PET-OMAD-S (machine-learned potential) predicts that SnGe3S4 (Pmmm) has an enthalpy of formation of -0.31 eV per atom.
MACE-MPA-0+D3(BJ) (machine-learned potential) predicts that beta-TeO2 (Pbca) (-1.5% biaxial strain in the (001) plane) has an energy relative to the unstrained structure of 2.050 meV atom⁻¹ and a mean in-plane normal stress in the tension-positive convention of -1.401 GPa.
r2SCAN meta-GGA predicts that HfO8Ta2V (C222) (at 12 GPa) has a magnetic moment of 0.22 Bohr magnetons per atom.
vdW-DF3-opt2 gives Br6CdSbTl (P312) a hole conductivity effective mass (directional harmonic mean) of 2.576 m₀.